CCSD(T)//ωB97X-D3(BJ) predicts that the gas-phase dissociative electron attachment e⁻ + Li(MeCp) → Li + MeCp⁻ (remark: not checked against measurements) has a 0 K thermochemical threshold energy of 1.90 eV.
r2SCAN predicts that a Ga atom (bonded to 5 O at 1.87 to 2.04 Å) in non-crystalline Ga-Zn oxide of metal composition Ga:Zn = 2:1 (defect-free, quenched sample 2) (remark: such values missed their lab check; a learned potential made the glass) has a ⁷¹Ga quadrupole coupling constant (C_Q) of 9.5 MHz and a quadrupolar asymmetry parameter ηQ of 0.88.
ωB97M-V//r²SCAN+rVV10 gives the reaction O-H* + Ge2H6 → O-GeH3* + GeH4 on NH2/OH/NH-terminated amorphous Si2N2O (1.7, 3.4 and 3.4 groups/nm², respectively) (1.18 nm² cell) (remark: r2SCAN+rVV10 missed its lab check on barriers; a lower path may exist; its edge-sharing tetrahedra may be unusually reactive; one patch of a glass that a learned potential made; the saddle may be that of another motion; the slab has a lower form) an energy barrier with respect to the adsorbed state of 1.79 eV and an apparent barrier (transition state vs. separated reactants) of 1.24 eV.
B2GP-PLYP-D3(BJ)//ωB97X-D3(BJ) predicts that the Co(OH) + Cl⁺ + 2e⁻ channel in the electron ionization of gas-phase CoCl(OH) (remark: not checked against measurements) has a 0 K thermochemical threshold energy of 17.51 eV.
r2SCAN predicts that near-interface N_O after H addition in a stack of amorphous Al2O3 on (001)-oriented bixbyite In2O3 (0.1 Å into the bixbyite In2O3 from interface 1) (remark: one site in one model; includes a wider rearrangement of the stack; the passivant doesn't stay bonded at the defect; not checked against measurements) has a binding energy (positive if bound) relative to interstitial H 7.3 Å into the bixbyite In2O3 (Fermi level at the VBM of bixbyite In2O3) of -0.21 eV.
PBEsol ΔSCF on r²SCAN+rVV10 geometries predicts that a surface W atom (bonded to 10 W, and to N and C of the adsorbate; 0.1 Å above the adsorbate-free surface's top heavy atom; one of 2 alike) beside intact adsorbed 1,3-dimethylimidazol-2-ylidene on pristine W(110) (coverage 0.88 per nm²) (remark: its lab check passed, but had no case like this) has a W 4f7/2 core-electron binding energy (CEBE) from EF on a scale anchored to one measured line of 31.48 eV and a W 4f7/2 CLS relative to the substrate component of 0.09 eV.
r²SCAN ΔSCF on r²SCAN+rVV10 geometries gives an N atom (bonded to 2 H and N) of intact adsorbed N2H4 on dried a-SiO2 with strained, exposed Si atoms and 1.4 free OH groups per nm² (coverage 0.69 per nm²) (remark: not checked against measurements; one small patch, and a learned potential made the glass; the surface is metastable, as it has a lower form) a N 1s binding energy minus that of N bonded to 2 H and N in gaseous N2H4 of 1.10 eV, an initial-state contribution to the N 1s core-level shift relative to N bonded to 2 H and N in gas-phase N2H4 of 2.12 eV and a N 1s final-state shift vs. N with 2 H and one N as nearest neighbors in N2H4 vapor of -1.02 eV.
PBEsol gives intermetallic Zr2Ir [No. 140] (r2SCAN structure) (remark: the lattice has imaginary phonons at 295 K in one or more functionals) a G/A (ballistic) across (001) of 0.535 ×10¹⁵ S/m², a G/A (ballistic) across (100) of 0.513 ×10¹⁵ S/m², a G/A (ballistic) across (110) of 0.512 ×10¹⁵ S/m², a G/A (ballistic) across (101) of 0.560 ×10¹⁵ S/m² and a G/A (ballistic) across (111) of 0.552 ×10¹⁵ S/m².
r2SCAN predicts that a Zn atom (bonded to 4 O; 3.50 Å from the defect) at an O vacancy holding one H (charge -1; as H on metal; the missing O was bonded to 2 In and 2 Zn; nearest metals Zn at 1.6 Å, Zn at 2.2 Å, In at 2.3 Å, In at 2.6 Å and Zn at 3.1 Å) in amorphous InGaZnO4 (remark: such values missed their lab check; a learned potential made the glass; it may ionize in a larger cell; metals trap two of the electrons, and in HSE06 such forms are almost never as stable as charge +1; includes a lasting rearrangement of the glass) has a ⁶⁷Zn quadrupolar coupling constant C_Q of 14.3 MHz and a quadrupolar asymmetry parameter ηQ of 0.81.
optB88-vdW//r²SCAN+rVV10 predicts that the reaction HfCl4 → HfCl3* + Cl* at a full inhibitor layer of pentanenitrile (bound by BuCN → C5H8N* + ½ H2; 2.5 per nm²), less one molecule per cell, on bare Ru(0001) surface (1.57 nm² cell) (remark: not checked against measurements; other bonds change too) has an apparent barrier (transition state vs. separated reactants) of -2.83 eV, an energy barrier with respect to the adsorbed state of 0.31 eV, a TS energy on the inhibited surface relative to that on the uninhibited surface, each at its best site of -0.58 eV and a ΔEr for forming the adsorbed products from the non-interacting reactants of -2.86 eV.
transition-state theory on HSE06-D3(BJ)//r²SCAN+rVV10 predicts that the reaction O-H* + SiMe3(NHSiMe3) → O-SiMe3* + SiMe3(NH2) (SiMe3(NHSiMe3) = hexamethyldisilazane) on a-HfO2 (6.7 OH/nm²) (1.19 nm² cell, gas at 10 Pa) (remark: not checked against measurements; one patch of a glass that a learned potential made) has an EA (Arrhenius) for volatile product desorption at 250 °C of 0.98 eV and a log10[k_des(product) (s⁻¹)] at 250 °C of 9.5.
r²SCAN+rVV10 predicts that the reaction N-H* + MoO2(acac)2 → N-MoO(OH)(acac)2* (MoO2(acac)2 = bis(acetylacetonato)dioxomolybdenum) on NH2/NH3-terminated AlN(0001), with NH2 on 3/4 and NH3 on 1/4 of the topmost Al atoms (1.00 nm² cell) (remark: crowded by its periodic images; other bonds change too; the polar slab has an unscreened field) has a dTS(H–O) of the bond formed in the reaction of 1.09 Å, a dTS(Mo–N) of the bond formed in the reaction of 1.96 Å, a dTS(N–H) of the bond cleaved in the reaction of 1.45 Å and a lower bound on ν_imag of the transition state of 181 cm^-1.
r²SCAN on HSE06 geometries gives interstitial O next to interstitial O in alpha-Al2O3 [R-3c] (charge -1, spin 1/2, about C1 symmetry, nucleus: O with 3 Al at 1.85 to 1.91 Å and 1 O at 1.90 Å, part of the defect and with the most spin) (remark: this charge is never the stable one) an eQV_zz/h at the ¹⁷O nucleus of -6.77 MHz and a Voronoi spin population of the atom of 0.459 electrons.
r²SCAN+rVV10//rev-vdW-DF2 predicts that the surface reaction CH(ads) + O(ads) → OH(ads) + C(ads) on Ir(211) (remark: not checked against measurements) has an energy of reaction with all species adsorbed separately of 0.24 eV.
r2SCAN gives layered hexagonal phase of ZnO with titanium on 2.08% of the cation sites and a compensating cation-vacancy concentration of 2.08% of those sites, constrained to stay flat (stress-free, one quasi-random Zn46TiO48 cell) (remark: not checked against measurements) an a lattice parameter of 3.420 Å and a unit-cell edge c of 4.471 Å.
HSE06-D3//r²SCAN+rVV10 predicts that butanal adsorbed on β-Si3N4(0001) with 6.0 NH2 and 6.0 NH per nm² (coverage 0.67 per nm², reacted: C4H10NO (with NH2 from the surface, on Si)) (remark: not checked against measurements; other products may be lower) has a reaction energy for chemisorption from the gas, with reaction at the surface (negative = exothermic) of -1.12 eV.
ωB97M(2)//PBE0-D3(BJ) predicts that the gas-phase reaction La(nPr)3 → LaH(nPr)2 + propene (remark: not checked against measurements) has an enthalpy change of the reaction at 298 K of 114.4 kJ/mol.
HSE06 on r²SCAN+rVV10 geometries gives monoclinic (P21/c) Hf0.5Zr0.5O2 with Y on 6.25% of the cation sites and compensating vacancies on 1.56% of the O sites (clamped to the polar phase's (001) plane at -2% biaxial strain, in its own lowest orientation, one quasi-random Hf15Zr15Y2O63 cell) (remark: not checked against measurements) a relative energy with respect to the ferroelectric Pca2_1 film of -36.9 meV per formula unit.
scalar-relativistic ωB97M-V gives the As–I pair (neutral atoms, isolated) (lowest electronic state found, head-on collision, by centre-of-mass energy) (remark: not checked against measurements) a closest-approach distance at 1000 eV of 0.669 Å and a closest-approach distance at 3000 eV of 0.472 Å.
r²SCAN+rVV10 predicts that an O atom (in C2CoNO3; bonded to C; one of 2 alike) of reacted Co(CO)3(NO) (split into C2CoNO3 (on Co and Si) and CO (on Co)) on (111)-oriented CoSi2 with a bare surface ending in the atomic planes Si, Co, Si (coverage 0.91 per nm²) (remark: other products may be lower) has an internuclear distance of the oxygen-carbon bond of 1.14 Å and a height h above the top non-H atom of the adsorbate-free slab of 3.1 Å.
LDA predicts that La-substituted wurtzite Al0.67Sc0.33N (2.08% cation-site substitution) (stress-free, one quasi-random Al31Sc16LaN48 cell, uniform polarization reversal through the layered hexagonal structure) (remark: not checked against measurements) has a barrier height for polarization switching of 71.9 meV per formula unit, an E_reversed − E_initial (dopants fixed in place) of 12.4 meV per formula unit and a Psp (half the switching charge along c) of 107.9 μC cm⁻².
LAK on r²SCAN geometries predicts that an O atom (neighbours Ga at 1.91 Å (which has 4 O), Zn at 2.00 Å (4 O), In at 2.16 Å (4 O), Zn at 2.22 Å (4 O); 3.09 Å from the defect) at an O vacancy holding one H (charge 0; as H on metal; the missing O was bonded to 2 In and 1 Ga; nearest metals In at 1.7 Å, In at 2.0 Å, Ga at 2.2 Å, Zn at 3.4 Å and Zn at 3.5 Å) in amorphous 1:3:2 indium-gallium-zinc oxide (remark: not checked against measurements; a learned potential made the glass; this form is never the stable one in HSE06) has an isotropic hyperfine interaction constant of the ¹⁷O nucleus of -42.7 MHz, a ¹⁷O hyperfine principal value (smallest in magnitude) of -36.9 MHz, an intermediate-magnitude principal component of the oxygen-17 hyperfine interaction of -37.0 MHz and a ¹⁷O hyperfine tensor eigenvalue of greatest magnitude of -54.2 MHz.
scalar-relativistic r²SCAN gives the Al–Si pair (neutral atoms, isolated) (lowest electronic state found, head-on collision, by centre-of-mass energy) (remark: not checked against measurements) a closest-approach distance at 1 eV of 1.753 Å, a closest-approach distance at 3 eV of 1.645 Å, a closest-approach distance at 10 eV of 1.430 Å, a closest-approach distance at 30 eV of 1.139 Å, a closest-approach distance at 100 eV of 0.821 Å and a closest-approach distance at 300 eV of 0.599 Å.
r2SCAN gives an O_i-H_i pair in monoclinic Ga2O3 (charge -1, C1 but nearly Cs symmetry, local vibrational mode: the 3rd highest of 5, a bend or wag of H across its bond to O) a vibrational frequency in the harmonic approximation of 1048 cm^-1 and a harmonic wavenumber after ¹⁶O → ¹⁸O isotopic substitution of the defect's oxygen of 1046 cm^-1.